| Formula | Space group | System | Theory | Remark | Result |
|---|---|---|---|---|---|
| zinc rhodium telluride ZnRhTe | No. 216 | - | SevenNet-l3i5 (machine-learned potential) | - | bulk modulus 111 GPa |
| P2Se5 | C2/m | - | rev-vdW-DF2 | - | average distance from the P site to its 3 nearest neighbors 2.367 Å |
| ordered Ba$_{0.5}$Ca$_{0.5}$TiO$_{3}$ | No. 25 | under biaxial strain of -2.4% in the (100) plane | evGW@r²SCAN | - | theoretical lowest direct bandgap 4.577 eV |
| gold silver chloride AuAgCl$_{6}$ | No. 149 | under biaxial strain of +1.5% in the (0001) plane | HSE06 | - | lattice parameter a 6.342 Å; lattice constant c 5.835 Å; D$_{calc}$ 4.228 g/cm³; ⟨d$_{NN}$⟩ 2.389 Å; shortest Cl–neighbor distance in the first coordination shell 2.338 Å; largest Cl–ligand distance in the first coordination shell 2.747 Å |
| Cu$_{2}$SrGeO$_{4}$ | No. 154 | - | r2SCAN | - | theoretical lowest direct bandgap 0.941 eV |
| Sc4IrCoPt2 | R-3m | on the lattice of Sc4IrCoNi2 | PBEsol | - | net spin moment 0.1 μB/atom |
| SnHgNa$_{2}$S$_{2}$Te$_{2}$ | No. 42 | +1% axial strain in the [001] direction | PBEsol | - | mean density of states in a window of roughly ±0.2 eV centred on E$_{F}$ 0.097 states/eV per atom; strain energy E$_{s}$ 0.205 meV/atom; uniaxial stress (+ tensile, − compressive) 0.233 GPa |
| K2In2O2TeS | Pmm2 | - | r²SCAN+rVV10 | doubtful: it includes the strain energy of another functional's geometry | E$_{f}$ -1.2 eV/atom |
| thallium copper hafnium selenide Tl$_{2}$Cu$_{2}$HfSe$_{4}$ | No. 12 | - | PBEsol | doubtful: the gap is so narrow that the bands may be crossed or inverted | theoretical electronic band gap 0.1 eV |
| Sn2AsP | Amm2 | - | PBEsol | - | mean density of states in a window of roughly ±0.4 eV centred on E$_{F}$ 0.312 states/eV per atom |
| boron monosulfide | No. 164 | - | HSE06+D3 | - | mean atomic volume 14 Å³ per atom |
| CuLaSb$_{2}$O$_{7}$Cl | No. 123 | - | SevenNet-l3i5 (machine-learned potential) | - | G$_{Hill}$ 39.35 GPa; polycrystalline Young's modulus (Hill) 107.2 GPa; single-crystal elastic constant C11 215.5 GPa; single-crystal elastic constant C12 34.76 GPa; single-crystal elastic constant C13 110.3 GPa; single-crystal elastic constant C33 269.3 GPa |